B$_{4}$C (#2) / r²SCAN+rVV10 / net magnetic moment μ: 0.00 Bohr magnetons per atom